With r²SCAN+rVV10, we obtain for the (001) surface plane of ScSbTe3 [Pnma, #62] a surface energy of 0.18 J/m2. With r2SCAN, we obtain for the (010) surface plane of Gd2ZrO5 [Pnma, #62] a surface energy of 1.11 J/m2.